DFT results

Compound & Symmetry & Functional & Result \\
\hline
triclinic CsSbH2Br8 & P-1 & r2SCAN+rVV10 & nearest neighbours (H–Br) 1.46 Å; nearest neighbours (Sb–Br) 2.57 Å; nearest neighbours (Cs–Br) 3.57 Å \\
rhombohedral Pt6Ba2BSb & R-3m & r2SCAN & nearest neighbours (Pt–B) 2.17 Å; nearest neighbours (Pt–Sb) 2.67 Å; nearest neighbours (Ba–Pt) 3.31 Å \\
cubic SnInAu & F-43m & r2SCAN & nearest neighbours (Au–In) 2.87 Å; nearest neighbours (Au–Sn) 2.87 Å \\
triclinic VAg2BaSe3S & P1 & r2SCAN+rVV10 & nearest neighbours (V–S) 2.20 Å; nearest neighbours (V–Se) 2.35 Å; nearest neighbours (Ag–S) 2.48 Å; nearest neighbours (Ag–Se) 2.56 Å; nearest neighbours (Ba–S) 3.31 Å \\
TiV2Ga3 & Cmmm & r2SCAN & nearest neighbours (V–V) 2.63 Å; nearest neighbours (V–Ga) 2.69 Å; nearest neighbours (Ga–Ga) 2.73 Å; nearest neighbours (Ti–Ga) 2.74 Å \\
FeRhPt4 & P-1 & r2SCAN & nearest neighbours (Fe–Rh) 2.65 Å; nearest neighbours (Fe–Pt) 2.67 Å; nearest neighbours (Pt–Pt) 2.70 Å \\
monoclinic AuCuRb4P2 & C2/m & r2SCAN+rVV10 & nearest neighbours (Cu–P) 2.23 Å; nearest neighbours (Au–P) 2.40 Å; nearest neighbours (Rb–P) 3.45 Å \\
monoclinic RhSr2Ge2 & C2/m & r2SCAN & nearest neighbours (Rh–Ge) 2.43 Å; nearest neighbours (Sr–Ge) 3.06 Å \\
tetragonal ZnNi5Mn4 & P4/mmm & r2SCAN & nearest neighbours (Ni–Zn) 2.49 Å; nearest neighbours (Mn–Ni) 2.50 Å \\
B20 RhGe & P213 & r2SCAN & nearest neighbours (Rh–Ge) 2.41 Å \\
IrHCl4 & C2/c & r2SCAN+rVV10 & nearest neighbours (H–Cl) 1.56 Å; nearest neighbours (Ir–Cl) 2.35 Å \\
orthorhombic Ru5Sc2B4 & Pbam & r2SCAN & nearest neighbours (B–B) 1.88 Å; nearest neighbours (Ru–B) 2.17 Å; nearest neighbours (Sc–Ru) 2.64 Å \\